{"formula": "an α-In2Se3-type monolayer of Ga2Se3 at the transition state of uniform reversal with its dipole like the polar form's", "case": "the polar form is taken with its fourfold metal below and sixfold above, in an applied vertical field D/ε0, positive upward, atoms held fixed", "xc": "DFT-LDA", "remark": "not checked against measurements", "relative energy at 2 V/nm (polar phase at the same field taken as zero) [meV per 5-atom cell]": 78.77}